First-principles data

| crystal | symmetry | system | functional | calculated band gap [eV] | measured |
|---|---|---|---|---|---|
| BiTeY₂ | R3̄m, rhombohedral | - | SG4 | 0.00 | - |
| GaAlSe3 | C2/m | sheet, 1 layer | HSEsol | 2.64 | - |
| BaPdTe | - | (110) surface slab, film thickness ~11 Å, plane indexed on the ordered lattice, Ca replacing the outermost Ba atoms | HSE | 1.22 | - |
| F₆PbZn (112̄0) surface | R3̄, rhombohedral | film thickness 13.1 Å | HISS+SOC | 4.98 | - |
| VCuAl | P4/nmm | - | PBEsol+DMFT | 0.00 | - |
| AuMg₂Sn (1 1 0) surface | P4/mmm, tetragonal | film thickness 9.2 Å | HSE03+SOC | 0.00 | - |
| ε-Cu3Sn | Pmmn | (001) surface, 9.6 Å film | HSE | 0.00 | bulk Cu3Sn (phase not stated): band gap = 0 eV (a metal, no gap) |
| Hg₂O₃Zn (1 0 0) surface | Cmc2₁, orthorhombic | film thickness 5.3 Å | HSE | 2.84 | - |
| Li2UN2 | P-3m1 | (11-20) surface, 8.6 Å film | LDA+SOC | 0.00 | - |
| Hf₂S₂Se₄Zr | C2/m, monoclinic | freestanding sheet, 1 layer thick | HSE06+D3 | 1.40 | - |
| Al₃NiPt | P3m1, trigonal | - | r²SCAN | 0.00 | - |
| BPtV (0 0 1) surface | Cmcm, orthorhombic | film thickness 5.8 Å | r²SCAN | 0.00 | - |